Relaxed structures from a DFT study of interstitial H near the interface of Al2O3 on In-terminated InP(001)

They can include metastable forms and reference structures, such as a clean host or a free molecule. Learned potentials proposed many of the starting structures, and made any amorphous part.

A periodic cell (Al58H3In56O98P48, net moment 1 μB), relaxed in HSE06:
263
Lattice="11.8136 0 0 0 11.8136 0 0.3338 0.4991 31.6408" pbc="T T T"
In 0.557 0.123 0.08
In 8.996 3.07 0.127
O 7.946 10.858 0.12
In 11.484 6.295 0.2
In 2.758 3.41 0.332
In 6.799 5.578 0.363
In 6.118 0.014 0.458
In 2.962 9.066 0.981
In 8.988 9.258 0.964
P 7.42 1.803 1.706
P 10.268 4.659 1.729
P 4.47 4.842 1.668
P 1.544 1.737 1.827
P 1.35 7.438 1.866
P 7.352 7.645 1.935
P 10.685 10.829 1.891
P 4.546 10.645 2.036
In 8.969 0.349 3.221
In 11.826 3.231 3.208
In 5.88 3.311 3.153
In 3.011 6.1 3.308
In 8.864 6.15 3.313
In 0.069 9.146 3.345
In 2.987 0.358 3.387
In 5.981 9.098 3.478
P 4.537 1.807 4.764
P 10.372 1.809 4.769
P 1.502 4.65 4.76
P 7.378 4.67 4.755
P 4.408 7.637 4.825
P 10.387 7.629 4.764
P 1.565 10.603 4.817
P 7.512 10.667 4.766
In 5.995 0.298 6.228
In 11.844 0.286 6.21
In 3.002 3.216 6.237
In 8.88 3.241 6.241
In 5.938 6.162 6.237
In 11.873 6.164 6.228
In 8.929 9.131 6.228
In 3.003 9.141 6.31
P 1.523 1.738 7.705
P 7.44 1.757 7.741
P 4.468 4.692 7.719
P 10.377 4.705 7.709
P 1.513 7.644 7.733
P 7.427 7.659 7.691
P 4.509 10.633 7.719
P 10.393 10.61 7.704
In 2.999 0.269 9.179
In 8.918 0.26 9.182
In 5.95 3.232 9.19
In 11.854 3.216 9.167
In 2.999 6.166 9.18
In 8.907 6.19 9.165
In 5.959 9.128 9.177
In 11.845 9.128 9.181
P 1.502 4.709 10.647
P 7.438 4.717 10.648
P 4.493 7.626 10.649
P 1.504 10.609 10.649
P 10.398 1.731 10.659
P 4.469 1.752 10.653
P 10.385 7.642 10.663
P 7.44 10.592 10.654
In 5.976 0.287 12.098
In 2.977 3.232 12.095
In 8.925 3.237 12.092
In 5.978 6.174 12.146
In 11.853 6.166 12.149
In 2.961 9.083 12.062
In 8.899 9.103 12.121
In 11.851 0.251 12.158
P 4.459 10.564 13.467
P 1.494 1.798 13.592
P 7.452 1.786 13.562
P 4.475 4.675 13.579
P 10.39 4.668 13.626
P 7.486 7.609 13.646
P 1.511 7.658 13.622
P 10.341 10.574 13.616
In 3.026 0.26 14.896
In 2.993 6.132 15.033
In 5.971 9.186 14.954
In 8.897 0.308 15.051
In 5.932 3.192 15.056
In 11.757 9.049 15.103
In 11.828 3.213 15.157
In 8.945 6.093 15.157
P 4.629 1.484 16.434
P 4.598 7.597 16.423
P 1.405 10.75 16.356
P 7.27 10.772 16.454
P 10.38 1.67 16.631
P 7.42 4.587 16.619
P 1.557 4.707 16.574
P 10.484 7.464 16.718
In 2.947 9.114 17.424
In 8.792 9.11 17.515
In 3.024 2.935 17.632
In 6.302 6.432 17.94
In 0.29 0.445 18.132
In 8.804 2.983 18.147
O 1.474 7.947 18.342
In 6.027 0.34 18.428
In 0.463 6.162 18.432
O 7.282 8.096 18.583
O 1.472 2.03 18.744
O 7.734 1.401 19.136
O 4.406 3.296 19.136
H 9.547 4.031 19.301
O 2.673 10.121 19.289
O 8.602 10.217 19.335
O 4.305 0.656 19.739
O 3.307 5.947 19.651
Al 1.299 8.989 19.73
O 5.618 10.233 19.796
O 0.625 4.579 19.877
O 6.013 5.81 19.936
Al 7.116 9.277 19.902
Al 4.544 4.801 19.978
O 11.412 9.34 19.991
O 11.487 11.785 20.049
Al 1.065 2.906 20.203
Al 10.072 10.636 20.298
Al 3.962 10.82 20.302
O 11.68 6.928 20.596
Al 4.332 2.211 20.715
Al 7.916 1.403 20.943
O 11.365 2.449 20.994
O 6.203 2.161 21.126
Al 3.014 6.763 21.124
O 2.23 8.298 21.079
O 2.541 2.906 21.184
O 9.482 0.431 21.312
Al 0.362 5.472 21.364
O 7.106 8.21 21.37
Al 6.136 6.691 21.509
Al 10.933 8.322 21.476
O 4.693 3.989 21.562
O 9.527 9.523 21.576
O 8.477 3.038 21.702
Al 11.334 0.769 21.755
O 3.151 10.617 21.965
Al 10.209 3.23 22.124
Al 6.643 3.662 22.108
O 2.028 5.608 22.109
O 4.471 6.845 22.104
O 7.258 11.953 22.135
O 4.216 1.155 22.321
O 10.854 4.867 22.387
O 1.198 0.877 22.519
Al 2.991 4.041 22.543
O 6.851 5.426 22.537
O 9.821 7.37 22.602
Al 2.131 9.22 22.605
Al 8.432 8.549 22.654
O 0.311 9.024 22.659
Al 5.89 1.059 22.783
Al 8.921 11.499 22.979
Al 2.807 12.097 22.967
O 10.818 11.435 23.166
O 10.924 2.285 23.441
O 6.399 2.68 23.575
Al 10.165 6.009 23.631
O 1.557 3.679 23.728
O 4.078 4.681 23.847
O 2.866 8.072 23.76
O 8.521 9.967 23.83
Al 0.965 2.002 23.924
Al 11.741 10.195 23.948
Al 3.773 6.508 23.965
O 7.599 7.7 24.02
O 8.781 1.09 24.124
Al 7.113 6.032 24.243
O 1.757 10.287 24.215
O 8.845 5.195 24.432
O 2.736 1.151 24.53
O 6.09 0.424 24.566
O 11.639 6.334 24.581
Al 7.28 1.715 24.749
O 5.302 6.888 24.746
Al 1.102 5.076 24.805
Al 10.228 1.635 25.093
Al 2.374 8.924 25.226
Al 5.023 4.275 25.251
O 2.523 5.944 25.315
Al 8.18 8.95 25.269
O 12.015 1.4 25.392
O 6.699 4.729 25.386
O 10.977 9.548 25.392
O 6.37 9.591 25.57
O 9.426 7.59 25.764
Al 8.459 4.122 25.869
Al 11.333 7.742 25.87
Al 5.413 8.187 25.943
Al 3.637 1.272 26.046
O 10.159 3.316 25.968
Al 6.065 11.253 26.046
O 4.616 2.787 26.105
O 7.784 2.477 26.182
O 3.72 8.685 26.345
O 0.984 4.253 26.39
O 1.225 8.286 26.367
O 9.699 0.454 26.471
O 4.423 5.183 26.797
O 4.546 11.742 26.758
O 8.595 9.74 26.869
Al 10.275 10.515 26.86
Al 0.716 0.959 26.975
Al 2.549 5.035 27.053
O 6.53 7.375 27.11
Al 11.379 3.581 27.229
O 11.069 6.528 27.214
Al 9.303 6.642 27.24
O 12.044 11.155 27.222
O 2.364 1.373 27.299
O 8.596 5.058 27.395
O 6.907 12.064 27.416
Al 8.4 1.279 27.567
Al 2.598 8.032 27.717
Al 4.765 3.579 27.83
Al 5.466 6.203 27.869
O 11.518 1.981 28.019
O 1.922 6.383 28.066
O 3.035 3.752 28.272
Al 7.749 8.927 28.257
O 10.825 9.396 28.397
O 6.092 4.656 28.536
O 4.214 7.38 28.512
Al 12.08 6.125 28.568
Al 5.382 12.183 28.557
O 4.862 2.07 28.66
O 8.436 2.665 28.677
O 8.811 7.49 28.661
O 6.139 9.498 28.668
Al 0.423 10.335 28.747
O 11.692 4.415 28.801
O 2.02 9.486 28.81
Al 3.033 1.899 28.928
Al 7.838 4.254 28.853
O 9.235 12.166 29.037
O 3.691 11.921 29.327
Al 10.715 1.2 29.42
Al 5.16 8.443 29.582
Al 10.031 8.399 29.688
O 8.547 9.599 29.738
O 11.489 7.113 29.823
Al 3.023 10.475 29.946
O 11.833 11.68 29.883
Al 8.094 11.248 30.018
O 6.452 11.978 30.027
O 1.722 2.135 30.12
Al 0.576 3.493 30.186
O 5.911 7.002 30.389
O 8.236 4.802 30.489
H 5.144 6.443 30.567
O 10.911 2.484 30.703
O 4.123 9.296 30.66
H 4.201 3.228 30.815
O 1.262 4.752 31.202
O 10.346 8.432 31.444
O 2.136 10.82 31.411

A periodic cell (Al58H3In56O98P48, charge -1), relaxed in HSE06:
263
Lattice="11.8136 0 0 0 11.8136 0 0.3338 0.4991 31.6408" pbc="T T T"
In 6.406 5.701 0.03
In 0.531 0.152 0.085
O 7.784 10.918 0.14
H 4.538 1.504 0.182
In 8.979 3.08 0.217
In 2.767 3.418 0.187
In 11.494 6.314 0.174
In 5.844 0.304 0.315
In 8.86 9.305 0.866
In 2.976 9.121 1.002
P 4.583 4.713 1.648
P 10.307 4.68 1.732
P 7.497 1.728 1.759
P 1.62 1.76 1.775
P 1.401 7.421 1.835
P 7.342 7.49 1.777
P 10.659 10.774 1.85
P 4.64 10.599 2.041
In 9.029 0.315 3.224
In 0.058 3.21 3.165
In 6.019 3.247 3.173
In 3.111 6.091 3.229
In 3.065 0.316 3.317
In 8.872 6.12 3.269
In 0.081 9.116 3.294
In 6.007 8.979 3.38
P 4.578 1.78 4.742
P 1.579 4.637 4.691
P 10.4 7.605 4.727
P 7.541 10.574 4.699
P 10.44 1.787 4.762
P 7.437 4.663 4.784
P 4.461 7.585 4.82
P 1.589 10.592 4.765
In 6.034 0.234 6.163
In 0.086 0.261 6.192
In 3.045 3.193 6.199
In 8.945 3.216 6.23
In 0.109 6.14 6.161
In 8.963 9.107 6.208
In 5.978 6.13 6.251
In 3.031 9.127 6.25
P 1.568 1.724 7.692
P 7.474 1.713 7.698
P 4.495 4.661 7.718
P 10.439 4.694 7.69
P 1.546 7.627 7.694
P 7.467 7.642 7.695
P 4.541 10.603 7.691
P 10.429 10.591 7.688
In 8.956 6.17 9.149
In 3.043 0.25 9.156
In 8.951 0.241 9.162
In 5.991 3.191 9.16
In 11.899 3.2 9.155
In 3.026 6.154 9.159
In 5.99 9.113 9.164
In 11.883 9.106 9.156
P 4.504 1.734 10.647
P 10.428 1.72 10.647
P 1.535 4.702 10.645
P 7.471 4.694 10.626
P 4.517 7.614 10.64
P 1.537 10.596 10.633
P 7.468 10.583 10.648
P 10.422 7.63 10.657
In 11.883 0.241 12.145
In 6.008 0.276 12.099
In 3.012 3.222 12.087
In 8.956 3.227 12.086
In 6.009 6.158 12.128
In 11.883 6.157 12.149
In 2.991 9.076 12.058
In 8.93 9.093 12.113
P 4.481 10.561 13.473
P 1.521 1.794 13.588
P 7.478 1.784 13.566
P 4.502 4.672 13.578
P 10.413 4.665 13.629
P 7.508 7.602 13.639
P 1.536 7.657 13.626
P 10.368 10.57 13.611
In 3.047 0.26 14.906
In 3.018 6.131 15.039
In 5.998 9.182 14.959
In 8.924 0.303 15.053
In 5.956 3.193 15.064
In 11.782 9.053 15.112
In 11.854 3.211 15.161
In 8.967 6.096 15.163
P 4.643 1.495 16.448
P 4.613 7.604 16.435
P 1.421 10.762 16.373
P 7.288 10.779 16.458
P 10.403 1.671 16.637
P 7.435 4.599 16.629
P 1.574 4.715 16.585
P 10.501 7.472 16.728
In 2.963 9.125 17.444
In 8.812 9.124 17.533
In 3.036 2.943 17.655
In 6.316 6.444 17.963
In 0.305 0.459 18.166
In 8.823 2.988 18.152
In 6.034 0.355 18.45
O 1.481 7.966 18.358
In 0.488 6.173 18.459
O 7.288 8.119 18.589
O 1.486 2.048 18.772
O 7.749 1.414 19.138
O 4.404 3.328 19.157
H 9.582 4.049 19.282
O 2.679 10.141 19.302
O 8.611 10.239 19.344
O 4.302 0.685 19.745
O 3.317 5.987 19.68
Al 1.3 9.01 19.747
O 5.622 10.263 19.799
O 0.65 4.601 19.904
Al 7.123 9.301 19.911
Al 4.544 4.829 20.009
O 6.016 5.835 19.956
O 11.412 9.36 20.003
O 11.491 11.807 20.076
Al 1.08 2.925 20.236
Al 10.074 10.663 20.324
Al 3.961 10.851 20.32
O 11.687 6.947 20.613
Al 4.344 2.236 20.741
Al 7.919 1.427 20.953
O 11.366 2.476 20.998
O 6.211 2.19 21.116
O 2.228 8.329 21.1
O 2.552 2.933 21.223
Al 3.026 6.8 21.157
O 9.482 0.453 21.328
Al 0.378 5.497 21.392
O 7.11 8.233 21.371
Al 6.147 6.715 21.535
Al 10.93 8.34 21.493
O 4.7 4.014 21.589
O 9.523 9.537 21.587
O 8.487 3.064 21.69
Al 11.321 0.807 21.797
O 3.141 10.65 21.977
Al 10.21 3.258 22.13
Al 6.648 3.673 22.129
O 2.042 5.641 22.133
O 4.486 6.896 22.134
O 7.257 11.961 22.123
O 4.234 1.164 22.326
O 10.859 4.891 22.399
O 1.191 0.905 22.534
O 6.862 5.439 22.546
Al 3.005 4.073 22.593
O 9.815 7.386 22.617
Al 2.115 9.257 22.626
Al 8.425 8.567 22.67
O 0.297 9.05 22.677
Al 5.907 1.067 22.806
Al 8.902 11.521 23.005
Al 2.807 12.139 22.978
O 10.799 11.451 23.186
O 10.913 2.287 23.433
O 6.446 2.665 23.566
Al 10.17 6.029 23.652
O 1.545 3.719 23.753
O 2.842 8.1 23.777
O 8.489 9.98 23.842
Al 0.972 2.031 23.95
O 4.088 4.74 23.877
Al 3.767 6.557 23.988
O 7.56 7.708 24.008
Al 11.72 10.217 23.975
O 8.758 1.105 24.154
O 1.738 10.324 24.225
Al 7.144 6.027 24.253
O 8.855 5.203 24.447
O 2.728 1.231 24.521
O 6.085 0.422 24.56
O 11.645 6.365 24.59
Al 7.255 1.728 24.805
Al 1.105 5.107 24.851
O 5.269 6.857 24.852
Al 10.208 1.653 25.111
Al 2.35 8.963 25.244
Al 8.12 8.961 25.286
O 11.994 1.419 25.399
Al 4.977 4.526 25.39
O 6.71 4.759 25.409
O 2.542 5.956 25.364
O 10.941 9.57 25.409
O 6.311 9.566 25.578
O 9.385 7.597 25.755
Al 8.444 4.145 25.909
Al 11.303 7.771 25.877
Al 3.627 1.391 26.048
O 10.146 3.335 25.972
Al 6.023 11.243 26.041
O 4.571 2.938 26.117
Al 5.365 8.165 26.072
O 7.773 2.508 26.23
O 0.959 4.3 26.426
O 1.19 8.317 26.37
O 3.679 8.746 26.355
O 9.678 0.478 26.496
O 4.511 11.815 26.717
O 8.544 9.738 26.887
Al 10.219 10.532 26.894
Al 0.677 0.978 26.99
O 4.442 5.316 26.991
Al 2.55 5.094 27.115
Al 11.354 3.608 27.245
O 11.037 6.561 27.21
O 6.53 7.431 27.233
O 12.009 11.176 27.237
O 2.322 1.417 27.276
Al 9.27 6.669 27.251
O 8.601 5.066 27.449
O 6.878 12.113 27.357
Al 8.371 1.293 27.599
Al 2.552 8.087 27.747
Al 4.743 3.646 27.887
O 11.489 2.009 28.041
O 1.873 6.43 28.096
O 2.982 3.763 28.262
Al 5.518 6.317 28.261
Al 7.633 8.898 28.264
O 10.767 9.458 28.432
O 4.117 7.534 28.518
Al 5.331 12.183 28.51
O 4.808 2.084 28.635
O 6.119 4.618 28.61
Al 12.035 6.154 28.571
O 6.041 9.649 28.584
O 8.521 2.691 28.736
O 8.804 7.513 28.67
O 11.637 4.446 28.815
O 1.955 9.526 28.849
Al 0.373 10.388 28.779
Al 2.993 1.921 28.899
Al 7.841 4.259 28.924
O 9.178 12.149 29.054
O 3.621 11.939 29.288
Al 10.626 1.25 29.432
Al 5.138 8.539 29.556
Al 9.977 8.434 29.696
O 11.431 7.137 29.82
O 8.435 9.589 29.773
O 6.065 7.07 29.941
O 11.79 11.75 29.898
O 6.403 12.014 29.945
Al 2.993 10.502 29.961
Al 7.994 11.257 30.041
O 1.737 2.216 30.153
Al 0.526 3.533 30.2
H 4.074 4.042 30.425
O 8.078 4.817 30.641
O 10.875 2.518 30.728
O 4.134 9.363 30.69
O 1.163 4.8 31.233
O 10.346 8.496 31.439
O 2.116 10.852 31.435

A periodic cell (Al58H3In56O98P48, charge -1), relaxed in HSE06:
263
Lattice="11.8136 0 0 0 11.8136 0 0.3338 0.4991 31.6408" pbc="T T T"
In 0.413 0.172 0.038
In 6.687 5.445 0.01
O 7.902 10.838 0.065
In 9.049 3.129 0.248
In 11.389 6.375 0.248
In 6.101 0.039 0.416
In 2.708 3.453 0.402
In 2.912 9.166 1.044
In 8.868 9.246 1.034
P 7.357 1.853 1.708
P 4.312 4.984 1.698
P 1.423 1.76 1.83
P 10.242 4.744 1.822
P 1.272 7.531 1.893
P 7.138 7.666 1.874
P 10.572 10.857 1.906
P 4.516 10.747 2.065
In 5.764 3.419 3.084
In 8.878 0.389 3.243
In 11.779 3.273 3.26
In 8.692 6.242 3.264
In 2.909 0.432 3.383
In 2.867 6.13 3.358
In 11.786 9.212 3.37
In 5.953 9.157 3.488
P 7.287 4.715 4.748
P 10.293 1.85 4.794
P 4.465 1.89 4.758
P 1.392 4.703 4.849
P 4.327 7.702 4.828
P 10.272 7.677 4.763
P 1.502 10.658 4.831
P 7.431 10.741 4.824
In 11.782 0.336 6.219
In 5.905 0.38 6.236
In 8.797 3.3 6.234
In 5.858 6.221 6.221
In 8.857 9.189 6.242
In 2.944 3.273 6.256
In 11.75 6.232 6.253
In 2.94 9.192 6.317
P 1.468 1.782 7.727
P 4.417 4.745 7.742
P 10.291 4.746 7.741
P 1.442 7.693 7.748
P 7.361 7.699 7.705
P 4.445 10.686 7.739
P 10.339 10.654 7.728
P 7.375 1.813 7.763
In 2.944 0.316 9.195
In 8.863 0.311 9.184
In 5.899 3.288 9.207
In 11.798 3.264 9.171
In 2.939 6.217 9.182
In 8.837 6.24 9.184
In 5.906 9.178 9.179
In 11.795 9.177 9.198
P 4.431 1.791 10.674
P 10.357 1.767 10.675
P 1.459 4.746 10.662
P 7.393 4.757 10.684
P 4.449 7.665 10.662
P 10.341 7.679 10.683
P 1.463 10.647 10.677
P 7.401 10.629 10.669
In 5.945 0.326 12.108
In 2.941 3.272 12.103
In 8.896 3.277 12.105
In 2.931 9.122 12.075
In 8.865 9.144 12.134
In 11.813 0.291 12.172
In 5.937 6.221 12.163
In 11.817 6.204 12.158
P 4.44 10.593 13.486
P 1.475 1.824 13.609
P 7.438 1.812 13.579
P 4.448 4.705 13.595
P 10.374 4.695 13.648
P 1.49 7.686 13.638
P 10.317 10.602 13.64
P 7.467 7.64 13.668
In 3.009 0.288 14.912
In 2.973 6.162 15.047
In 5.958 9.218 14.969
In 8.889 0.346 15.073
In 5.919 3.224 15.058
In 11.748 9.079 15.116
In 11.821 3.24 15.17
In 8.931 6.119 15.174
P 4.641 1.5 16.435
P 4.592 7.618 16.434
P 1.401 10.768 16.384
P 7.276 10.787 16.478
P 7.411 4.603 16.634
P 1.559 4.721 16.596
P 10.395 1.69 16.654
P 10.493 7.477 16.735
In 2.949 9.134 17.44
In 8.807 9.125 17.526
In 3.046 2.951 17.635
In 6.296 6.454 17.948
In 0.301 0.463 18.169
In 8.822 3.011 18.156
In 6.056 0.354 18.431
O 1.511 7.937 18.382
In 0.472 6.167 18.457
O 7.291 8.11 18.583
O 1.528 2.021 18.763
O 7.8 1.383 19.119
O 4.434 3.286 19.146
H 9.577 4.085 19.281
O 2.711 10.109 19.326
O 8.657 10.192 19.37
O 4.338 0.64 19.734
O 3.399 5.959 19.677
Al 1.348 8.975 19.773
O 5.653 10.215 19.836
O 0.732 4.576 19.898
O 6.072 5.797 19.946
Al 7.153 9.273 19.92
Al 4.608 4.781 19.994
O 11.461 9.313 20.042
O 11.547 11.757 20.082
Al 1.137 2.894 20.226
Al 10.13 10.614 20.335
Al 4.007 10.807 20.329
O 11.741 6.907 20.637
Al 4.387 2.191 20.72
Al 7.984 1.362 20.928
O 11.42 2.427 20.964
O 6.265 2.121 21.088
Al 3.104 6.77 21.147
O 2.284 8.287 21.125
O 2.604 2.894 21.229
O 9.543 0.396 21.329
Al 0.473 5.457 21.387
O 7.175 8.179 21.365
Al 6.212 6.665 21.52
Al 10.987 8.3 21.52
O 4.771 3.961 21.573
O 9.579 9.502 21.624
O 8.549 3.004 21.662
Al 11.376 0.77 21.808
O 3.203 10.598 22.004
Al 10.273 3.206 22.098
Al 6.702 3.602 22.09
O 2.132 5.611 22.142
O 4.558 6.876 22.146
O 7.31 11.884 22.087
O 4.293 1.118 22.301
O 10.956 4.828 22.378
O 1.257 0.842 22.529
O 6.942 5.366 22.497
Al 3.076 4.024 22.595
O 9.873 7.33 22.638
Al 8.468 8.501 22.666
O 0.356 8.997 22.711
Al 2.171 9.214 22.651
Al 5.969 1.006 22.762
Al 8.947 11.431 22.981
Al 2.878 12.105 22.972
O 10.844 11.395 23.213
O 10.992 2.199 23.378
O 6.515 2.6 23.531
Al 10.291 5.955 23.626
O 1.61 3.671 23.762
O 2.895 8.048 23.814
O 8.493 9.901 23.845
Al 1.056 1.971 23.944
O 4.151 4.715 23.854
Al 3.808 6.506 23.939
O 7.562 7.608 23.986
Al 11.775 10.169 24.004
O 8.808 1.049 24.1
Al 7.34 5.891 24.17
O 1.795 10.27 24.262
O 8.973 5.066 24.35
O 2.805 1.224 24.502
O 6.14 12.165 24.524
O 11.742 6.285 24.601
Al 7.308 1.656 24.762
Al 1.199 5.018 24.905
Al 10.298 1.524 25.032
O 5.211 6.73 24.959
Al 2.414 8.918 25.273
Al 8.119 8.865 25.267
O 12.074 1.298 25.364
Al 5.023 4.703 25.427
O 6.805 4.735 25.385
O 10.968 9.485 25.407
O 2.652 5.836 25.457
O 6.283 9.478 25.56
O 9.426 7.478 25.7
Al 8.548 4.019 25.817
O 10.229 3.209 25.881
Al 11.337 7.701 25.852
Al 3.678 1.437 26.044
Al 6.017 11.176 25.997
O 4.584 3.037 26.117
Al 5.357 8.083 26.11
O 7.812 2.411 26.214
O 1.205 8.277 26.353
O 9.718 12.144 26.383
O 1.024 4.217 26.469
O 3.678 8.657 26.47
O 4.53 11.812 26.667
O 8.55 9.623 26.855
Al 10.244 10.427 26.894
Al 0.742 0.903 26.988
Al 11.384 3.512 27.224
Al 2.607 5.047 27.199
O 4.607 5.358 27.183
O 11.109 6.545 27.224
Al 9.353 6.585 27.22
O 6.603 7.363 27.198
O 2.374 1.434 27.27
O 8.784 4.937 27.328
O 12.029 11.109 27.255
O 6.894 11.992 27.34
Al 8.451 1.082 27.474
Al 2.373 8.14 27.772
Al 4.866 3.582 27.885
O 11.535 1.927 27.993
O 1.864 6.394 28.14
Al 5.97 6.064 28.238
Al 7.615 8.785 28.212
O 3.118 3.769 28.363
O 6.441 4.351 28.506
O 10.739 9.402 28.454
O 5.98 9.502 28.528
Al 5.346 12.108 28.503
O 4.866 2.01 28.601
O 8.966 2.454 28.572
Al 12.022 6.077 28.634
O 8.804 7.404 28.62
Al 8.201 4.008 28.779
O 11.654 4.364 28.798
O 3.802 7.65 28.809
Al 3.039 1.896 28.927
O 1.868 9.546 28.899
Al 12.095 10.417 28.858
O 9.174 11.938 28.931
Al 10.46 1.331 29.341
H 3.472 6.915 29.332
O 3.657 11.884 29.271
Al 9.925 8.359 29.702
Al 5.169 8.472 29.653
O 8.344 9.444 29.735
O 5.981 6.899 29.815
O 11.402 7.087 29.857
O 11.641 11.773 29.907
Al 2.987 10.48 29.985
Al 8.02 11.13 29.979
O 6.42 11.944 29.975
O 1.719 2.125 30.105
Al 0.551 3.459 30.199
O 8.639 4.646 30.3
O 10.898 2.466 30.747
O 4.18 9.391 30.757
H 4.181 3.161 30.957
O 1.23 4.751 31.176
O 10.273 8.486 31.45
O 2.074 10.882 31.418
